First-principles data

Calculations on F4Xe (I4/m) (+3% shear strain between [001] and [110]) with r²SCAN+D3(BJ) yield a strain energy of 0.236 meV/atom and a shear stress component of 0.163 GPa.